[r2SCAN+U] MnHfN2 [I41/amd]: maximum local moment m_max = 4.09 Bohr magnetons, J_s = 0.00 T, energy of the lowest non-ferromagnetic order relative to the ferromagnetic state = -36 meV per magnetic atom
[r2SCAN meta-GGA] Mn4PbAs2 [R-3m]: maximum local moment m_max = 4.05 Bohr magnetons, J_s = 0.00 T, magnitude of the spin polarisation P at the Fermi energy = 0.00 %, energy of the lowest non-ferromagnetic order relative to the ferromagnetic state = -202 meV per magnetic atom
[r2SCAN+U] NiFeHfO5 [Pmmn]: maximum local moment m_max = 3.77 Bohr magnetons, J_s = 0.00 T, energy of the lowest non-ferromagnetic order relative to the ferromagnetic state = -85 meV per magnetic atom
[r2SCAN meta-GGA] hexagonal Y5C [P6_3/mmc, No. 194] (remark: the magnetic order is undecided): maximum local moment m_max = 0.39 Bohr magnetons, J_s = 0.03 T, magnitude of the spin polarisation P at the Fermi energy = 10 %, energy of the lowest non-ferromagnetic order relative to the ferromagnetic state = -12 meV per magnetic atom
[r2SCAN meta-GGA] monoclinic Zr3Cu5 [P2_1, No. 4] (remark: the magnetic order is undecided): maximum local moment m_max = 0.11 Bohr magnetons, magnitude of the spin polarisation P at the Fermi energy = 1 %
[r2SCAN meta-GGA] tetragonal Ba2Fe3O7 [I-4, No. 82]: maximum local moment m_max = 3.50 Bohr magnetons, J_s = 0.00 T, energy of the lowest non-ferromagnetic order relative to the ferromagnetic state = -461 meV per magnetic atom
[revTPSS] Hf2Fe3Co [P63/mmc]: maximum local moment m_max = 1.85 Bohr magnetons, J_s = 0.82 T, magnitude of the spin polarisation P at the Fermi energy = 28 %, energy of the lowest non-ferromagnetic order relative to the ferromagnetic state = 7 meV per magnetic atom
[r2SCAN meta-GGA] tetragonal MnIrAl [I4/mmm, No. 139]: maximum local moment m_max = 3.78 Bohr magnetons, J_s = 0.00 T, magnitude of the spin polarisation P at the Fermi energy = 0.00 %, energy of the lowest non-ferromagnetic order relative to the ferromagnetic state = -199.5 meV per magnetic atom
[r2SCAN+rVV10] triclinic Ag5TiS4 [P-1, No. 2] (remark: the magnetic order is undecided): maximum local moment m_max = 0.48 Bohr magnetons, J_s = 0.04 T, magnitude of the spin polarisation P at the Fermi energy = 57 %, energy of the lowest non-ferromagnetic order relative to the ferromagnetic state = 2 meV per magnetic atom
[r2SCAN meta-GGA] orthorhombic TaFeB [Pnma, No. 62]: maximum local moment m_max = 2.00 Bohr magnetons, J_s = 0.67 T, magnitude of the spin polarisation P at the Fermi energy = 24 %, energy of the lowest non-ferromagnetic order relative to the ferromagnetic state = 45 meV per magnetic atom
[r2SCAN+U] monoclinic CaAgCoF6 [Cc, No. 9]: maximum local moment m_max = 2.60 Bohr magnetons, J_s = 0.00 T, energy of the lowest non-ferromagnetic order relative to the ferromagnetic state = -12 meV per magnetic atom
[r2SCAN meta-GGA] cubic MnAl3Ge [F-43m, No. 216] (remark: the magnetic order is undecided): maximum local moment m_max = 2.66 Bohr magnetons, J_s = 0.13 T, magnitude of the spin polarisation P at the Fermi energy = 19 %, energy of the lowest non-ferromagnetic order relative to the ferromagnetic state = -13 meV per magnetic atom
[r2SCAN+U] orthorhombic Sr3VO5 [Pnma, No. 62]: maximum local moment m_max = 0.69 Bohr magnetons, J_s = 0.00 T, energy of the lowest non-ferromagnetic order relative to the ferromagnetic state = -2 meV per magnetic atom
[r2SCAN meta-GGA] NaMoRe2O6 [P-1]: maximum local moment m_max = 0.89 Bohr magnetons, J_s = 0.00 T, energy of the lowest non-ferromagnetic order relative to the ferromagnetic state = -14 meV per magnetic atom
[r2SCAN meta-GGA] cubic Mn23Si6 [Fm-3m, No. 225]: maximum local moment m_max = 3.65 Bohr magnetons, J_s = 0.18 T, magnitude of the spin polarisation P at the Fermi energy = 8 %
[HSE06 hybrid DFT] orthorhombic V4O9(OH) [Aem2, No. 39]: maximum local moment m_max = 0.65 Bohr magnetons, J_s = 0.00 T, energy of the lowest non-ferromagnetic order relative to the ferromagnetic state = -7 meV per magnetic atom
[r2SCAN meta-GGA] monoclinic MnMoO6 [Pc, No. 7]: maximum local moment m_max = 1.04 Bohr magnetons, magnitude of the spin polarisation P at the Fermi energy = 0.00 %
[r2SCAN+rVV10] AuCrSnTe5 [Cm]: maximum local moment m_max = 3.14 Bohr magnetons, J_s = 0.00 T, energy of the lowest non-ferromagnetic order relative to the ferromagnetic state = -36 meV per magnetic atom
[r2SCAN meta-GGA] tetragonal Rh4O3 [P-4m2, No. 115] (remark: the magnetic order is undecided): maximum local moment m_max = 0.43 Bohr magnetons, J_s = 0.20 T, magnitude of the spin polarisation P at the Fermi energy = 34 %, energy of the lowest non-ferromagnetic order relative to the ferromagnetic state = 3 meV per magnetic atom
[r2SCAN meta-GGA] monoclinic PdV2S4 [C2/m, No. 12]: maximum local moment m_max = 1.41 Bohr magnetons, J_s = 0.00 T, magnitude of the spin polarisation P at the Fermi energy = 0.00 %, energy of the lowest non-ferromagnetic order relative to the ferromagnetic state = -28 meV per magnetic atom
[r2SCAN meta-GGA] orthorhombic Ba2CuCoN2 [Pbcm, No. 57]: maximum local moment m_max = 1.43 Bohr magnetons, J_s = 0.00 T, magnitude of the spin polarisation P at the Fermi energy = 0.00 %, energy of the lowest non-ferromagnetic order relative to the ferromagnetic state = -191 meV per magnetic atom
[r2SCAN+U] Li2Ni5MnO8 [P4122]: maximum local moment m_max = 2.74 Bohr magnetons, J_s = 0.00 T, energy of the lowest non-ferromagnetic order relative to the ferromagnetic state = -61 meV per magnetic atom
[r2SCAN meta-GGA] tetragonal Nb2VGa [P4_2/mmc, No. 131]: maximum local moment m_max = 1.59 Bohr magnetons, J_s = 0.00 T, magnitude of the spin polarisation P at the Fermi energy = 0.00 %, energy of the lowest non-ferromagnetic order relative to the ferromagnetic state = -43 meV per magnetic atom
[r2SCAN+U] Cu2FeAlO5 [P-1]: maximum local moment m_max = 3.76 Bohr magnetons, J_s = 0.00 T, energy of the lowest non-ferromagnetic order relative to the ferromagnetic state = -80 meV per magnetic atom
[HSE06 hybrid DFT] Cu3GeO5 [P-1]: maximum local moment m_max = 0.73 Bohr magnetons, J_s = 0.00 T, energy of the lowest non-ferromagnetic order relative to the ferromagnetic state = -31 meV per magnetic atom
[r2SCAN+U] monoclinic Y15Fe4ScTa4O40 [Pm, No. 6]: maximum local moment m_max = 3.85 Bohr magnetons, J_s = 0.00 T, energy of the lowest non-ferromagnetic order relative to the ferromagnetic state = -120.1 meV per magnetic atom
[r2SCAN meta-GGA] orthorhombic ZnGaN2 [Pna2_1, No. 33] (remark: the magnetic order is undecided): maximum local moment m_max = 0.17 Bohr magnetons, J_s = 0.11 T, magnitude of the spin polarisation P at the Fermi energy = 24 %, energy of the lowest non-ferromagnetic order relative to the ferromagnetic state = 2 meV per magnetic atom
[r2SCAN meta-GGA] tetragonal Cu2TiO4 [I4_1/amd, No. 141]: maximum local moment m_max = 0.66 Bohr magnetons, J_s = 0.00 T, energy of the lowest non-ferromagnetic order relative to the ferromagnetic state = -13 meV per magnetic atom
[r2SCAN meta-GGA] tetragonal CrTi2Te2 [I4/mmm, No. 139]: maximum local moment m_max = 3.09 Bohr magnetons, J_s = 0.00 T, magnitude of the spin polarisation P at the Fermi energy = 0.00 %, energy of the lowest non-ferromagnetic order relative to the ferromagnetic state = -5 meV per magnetic atom
[GGA-PBEsol] orthorhombic CoPd9Tl2As2 [Cmm2, No. 35] (remark: the magnetic order is undecided): maximum local moment m_max = 0.54 Bohr magnetons, J_s = 0.02 T, magnitude of the spin polarisation P at the Fermi energy = 48 %, energy of the lowest non-ferromagnetic order relative to the ferromagnetic state = 1 meV per magnetic atom
[r2SCAN meta-GGA] Na2CoN [P-3m1]: maximum local moment m_max = 1.37 Bohr magnetons, J_s = 0.00 T, energy of the lowest non-ferromagnetic order relative to the ferromagnetic state = -352 meV per magnetic atom
[r2SCAN meta-GGA] trigonal lanthanum monofluoride (LaF) [P-3, No. 147] (remark: the magnetic order is undecided): maximum local moment m_max = 0.05 Bohr magnetons, J_s = 0.00 T, magnitude of the spin polarisation P at the Fermi energy = 12 %